DFT results

Task: estimate the optB88-vdW//rev-vdW-DF2 result for scission of surface-bound CHNH$_2$ into surface-bound NH$_2$ and CH on Ru(10$\bar{1}$1) (remark: not checked against measurements).
Answer: energy of reaction with all species adsorbed separately -1.24 eV

Task: estimate the rev-vdW-DF2//r2SCAN+rVV10 result for the reaction O-H* + MoO2Cl2 → O-MoO2Cl* + HCl at a full inhibitor layer of trimethoxy(propyl)silane (bound by Si(nPr)(OMe)3 + H* → SiC5H13O2* + CH4O; 2.0 per nm²) on a-TiO$_2$ with a surface OH coverage of 4.1 per nm² (1.46 nm² periodic slab model) (remark: not checked against measurements; one patch of a glass that a learned potential made).
Answer: ΔE, separated reactants → separated products -0.23 eV

Task: estimate the RPBE//rev-vdW-DF2 result for H$_2$O(ads) → OH(ads) + H(ads) on Si-terminated PtSi(011) (axes b < a < c) (remark: not checked against measurements).
Answer: energy of reaction with all species adsorbed separately -1.65 eV

Q: What does rev-vdW-DF2//r2SCAN+rVV10 give for the reaction Ru(EtCp)(dmpd) → Ru(EtCp)* + dmpd* (Ru(EtCp)(dmpd) = (2,4-dimethylpentadienyl)(ethylcyclopentadienyl)ruthenium) on Cu (111), bare (0.88 nm² periodic slab model) (remark: not checked against measurements)?
A: The reaction energy to the adsorbed products relative to the separated reactants (annealed surface) is 0.21 eV.

Task: estimate the RPBE//rev-vdW-DF2 result for the reaction cyclo[CH(SiCl2)CHCHCHCH]* → (Cp)* + SiCl2* on Si-terminated NiSi2(111) (remark: not checked against measurements).
Answer: energy of reaction with all species adsorbed separately 0.37 eV

Q: What does RPBE//rev-vdW-DF2 give for C$_2$H$_6$(ads) → C$_2$H$_5$(ads) + H(ads) on Si-terminated IrSi(011) (axes b < a < c) (remark: not checked against measurements)?
A: The energy of reaction with all species adsorbed separately is -0.21 eV.

Task: estimate the optB88-vdW//rev-vdW-DF2 result for the reaction Ta(NH2)* → Ta* + NH2* on N-terminated ε-TaN(10-11) (remark: this method puts whole depositions too far uphill).
Answer: energy of reaction with all species adsorbed separately 0.17 eV

Task: estimate the rev-vdW-DF2 result for the reaction Rh(C2H4)(Cp)* → Rh(Cp)* + C2H4* on Al/Rh-terminated RhAl(110) (remark: this method puts whole depositions too far uphill).
Answer: energy of reaction with all species adsorbed separately -0.48 eV

Q: What does r2SCAN+rVV10 give for the reaction N-H* + SiH3(NiPr2) → N-SiH3* + HNiPr2 (SiH3(NiPr2) = (diisopropylamino)silane) on amorphous Si$_3$N$_4$, surface groups: 4.3 NH$_2$/nm² + 4.3 NH/nm² (1.16 nm² periodic slab model) (remark: not checked against measurements; its edge-sharing tetrahedra may be unusually reactive; one patch of a glass that a learned potential made; the slab has a lower form)?
A: The reaction energy from the separated reactants to the adsorbed products is -0.91 eV, the ΔE, separated reactants → separated products is -0.50 eV and the product desorption energy is 0.41 eV.

Q: What does rev-vdW-DF2 give for CHC(ads) → C2(ads) + H(ads) on Mo(110) at an O precoverage of 14.3 nm⁻² (periodic surface cell of 1.12 square nanometres) (remark: not checked against measurements; the surface itself rearranges; the layer rearranges into a higher form than its reference, and a lower one may exist; an adsorbed atom has sunk below the surface; the search may have missed a lower arrangement of the layer)?
A: The energy of reaction with all species adsorbed separately is 0.25 eV.

Task: estimate the ωB97M-V//r2SCAN+rVV10 result for the reaction [C2H5O]* + Hf(NMe2)4 → NMe2* + [C2H5O]Hf(NMe2)3 (Hf(NMe2)4 = tetrakis(dimethylamido)hafnium) at a full inhibitor layer of ethanol (bound by EtOH + OH* → C2H5O* + H2O; 4.7 per nm²), less one molecule per cell, on a-Ta$_2$O$_5$ with a surface OH coverage of 4.7 per nm² (1.27 nm² periodic slab model) (remark: not checked against measurements; one patch of a glass that a learned potential made; the slab has a lower form).
Answer: ΔE, separated reactants → separated products -0.19 eV

Q: What does RPBE//rev-vdW-DF2 give for the reaction cyclo[C(CHC)CHCHCHCH]* → CHCHC(CHC)CHCH* on Ni(111) (remark: not checked against measurements)?
A: The energy of reaction with all species adsorbed separately is 0.88 eV.

Q: What does r2SCAN+rVV10 give for the reaction O-[C4H12NSi]* + HfCl4 → O-HfCl3* + [C4H12NSi]Cl at a full inhibitor layer of bis(dimethylamino)dimethylsilane (bound by SiMe2(NMe2)2 + H* → SiC4H12N* + C2H7N; 1.7 per nm²) on amorphous HfO2 with 6.7 OH per nm² (1.19 nm² cell) (remark: not checked against measurements; one patch of a glass that a learned potential made)?
A: The reaction energy from the separated reactants to the adsorbed products is -0.25 eV and the ΔE, separated reactants → separated products is 0.22 eV.

Task: estimate the rev-vdW-DF2 result for scission of surface-bound IrCl(CO)$_3$ into surface-bound IrCl(CO)$_2$ and CO on Ir(111) (remark: this method puts whole depositions too far uphill).
Answer: energy of reaction with all species adsorbed separately -0.59 eV

Q: What does RPBE//rev-vdW-DF2 give for SiF$_3$N(CH$_3$)$_2$(a) → SiF$_2$N(CH$_3$)$_2$(a) + F(a) on the Si-terminated (10$\bar{1}$2) face of NbSi$_2$ (remark: not checked against measurements)?
A: The energy of reaction with all species adsorbed separately is -0.50 eV.

Q: What does RPBE//rev-vdW-DF2 give for the reaction Rh(CH2CHCH2)(CH2CCH2)* → Rh(CH2CHCH2)* + CH2CCH2* on Si-terminated MnP-type RhSi(011) (axes b < a < c) (remark: this method puts whole depositions too far uphill)?
A: The energy of reaction with all species adsorbed separately is -0.11 eV.